DFT results

Crystal  Space group  Theory  Result
CaAgBi  P63mc  r2SCAN+rVV10  bulk modulus B0 53 GPa
NaLu5S8  P2/m  r2SCAN meta-GGA  net magnetization 0.00 μ_B/atom
PbNi(SeO3)2  Cmc21  r2SCAN+U  net magnetization 0.00 μ_B/atom
Hg2Ni3F15  P1  r2SCAN+U  average volume per atom 12.4 A^3/atom